Computed values

CsBa2LaO4 in Cmmm by r2SCAN => volume 21.1 Å³ per atom